Simulation summary

According to transition-state theory on optB88-vdW//r²SCAN+rVV10, bis(cyclopentadienyl)dihydridomolybdenum adsorbed on a full inhibitor layer of aniline (bound by aniline → C6H6N* + ½ H2; 2.7 per nm²) on bare W(110) (1.48 nm² cell) (remark: not checked against measurements; with estimated vibrations) has an Arrhenius E_des for intact molecular desorption at 250 °C of 0.89 eV, a lg(k_des/s⁻¹), molecular desorption, T = 150 °C of 6.4, a lg(k_des/s⁻¹), molecular desorption, T = 250 °C of 8.5 and a lg(k_des/s⁻¹), molecular desorption, T = 350 °C of 9.8. According to transition-state theory on optB88-vdW//r²SCAN+rVV10, the reaction TiBr4 → TiBr4* (between the inhibitors) at a full inhibitor layer of butanethiol (bound by BuSH → C4H9S* + ½ H2; 5.7 per nm²), less one molecule per cell, on bare Ru(0001) (1.57 nm² cell, gas at 10 Pa) (remark: not checked against measurements; from a constrained structure, not a true saddle; the adsorbed precursor is ionized, so this holds only at about one per cell; the inhibitors move aside, over an unknown barrier; the product can fall back, so it assumes a further step that takes 1 s; the top may be a constrained point on the way into the layer; with estimated vibrations) has a lg(r_net / s⁻¹) per site, competing pathways excluded, T = 250 °C of -3.8, a lg(r_net / s⁻¹) per site, competing pathways excluded, T = 400 °C of -3.6 and a lg(r_net / s⁻¹) per site, competing pathways excluded, T = 550 °C of -5.2. According to rev-vdW-DF2//r²SCAN+rVV10, the reaction RuO4 → RuO3* + O* at a full inhibitor layer of (dimethylamino)dimethyl(octyl)silane (bound by SiMe2(nOct)(NMe2) → SiC12H28N* + ½ H2; 1.1 per nm²) on bare TiN(100) (1.78 nm² cell) (remark: not checked against measurements; other bonds change too) has a final-state energy with products adsorbed, relative to reactants at infinite separation of -7.42 eV. According to rev-vdW-DF2//r²SCAN+rVV10, the reaction O-H* + LaCp3 → O-La(C5H5)2* + CpH (LaCp3 = tris(cyclopentadienyl)lanthanum) at a full inhibitor layer of (dimethylamino)trimethylsilane (bound by SiMe3(NMe2) + H* → SiC3H9* + C2H7N; 2.5 per nm²) on amorphous HfO2 with 6.7 OH per nm² (1.19 nm² cell) (remark: not checked against measurements; one patch of a glass that a learned potential made) has a transition-state energy relative to the separated reactants of 1.26 eV, an energy barrier with respect to the adsorbed state of 2.20 eV, a change in transition-state energy on inhibition, inhibited minus uninhibited, most favourable site on each surface of 2.14 eV, a final-state energy with products adsorbed, relative to reactants at infinite separation of 0.89 eV and a ΔEr for non-interacting reactants going to non-interacting products of 0.01 eV.